DFT results

Crystal  Symmetry  Method  Remark  ΔEf [eV per atom]
tetragonal ordered Cd0.6Hg0.4Se0.2Te0.8  I-4m2  WC  doubtful: it includes the strain energy of another functional's geometry  -0.27
CuIn2S4  Fd-3m  PBEsol  -  -0.45